Simulation summary

Calculations on In replacing Hf near the interface of an amorphous HfO$_2$ layer on amorphous InGaZn$_4$O$_7$ (6-coordinated site (all O) in amorphous HfO$_2$, 1.1 Å away from interface 2) with TASK (remark: one site in one model; a metastable level in HSE06; involves a charge at which the stack's own anions bond to each other; the same calculation in HSE06 missed its lab check) yield a transition level above valence band of amorphous InGaZn4O7 (+1/0) of 0.55 eV. Calculations on N replacing O near the interface of an amorphous Al$_2$O$_3$ layer on amorphous InGaZn$_4$O$_7$ (site in the amorphous Al$_2$O$_3$ film, 0.3 Å off interface 1, bonds to 1 aluminum, 1 gallium and 2 zinc) with TASK (remark: one site in one model; a metastable level in HSE06; the glass itself may hold the carrier; includes a wider rearrangement of the stack; not converged with the cell's size; the same calculation in HSE06 missed its lab check) yield a transition level above valence band of amorphous InGaZn4O7 (+4/+3) of 0.28 eV and a transition level above valence band of amorphous InGaZn4O7 (+1/0) of 0.23 eV.